First-principles data

Calculations on intermetallic MnFe6 [C2/m] with GGA-PBE (remark: doubtful) yield a heat of formation of 0.1 eV/atom.

Experimentally, Ti2O3 (R-3c) has a formation enthalpy of -367 kcal/mol (298 K). With GGA-PBE, we obtain for corundum-type Ti2O3 (remark: doubtful: it includes the strain energy of another functional's geometry) a heat of formation of -2.9 eV/atom.

With PET-OMat-S (machine-learned potential), we obtain for Mg3ZnSn2Ge2N8 [P1] a heat of formation of -0.4 eV/atom.

With MACE-MPA-0 (machine-learned potential), we obtain for Ti2SiGe [Pmmm] a heat of formation of -0.5 eV/atom.